| crystal | symmetry | functional | result |
|---|---|---|---|
| Hf2CuAl | P3m1 | GGA-PBE | mean atomic volume 18.7 Å³/atom |
| CoNiSn2 | Pnnm | PET-OMat-S (machine-learned potential) | bulk modulus K 112 GPa |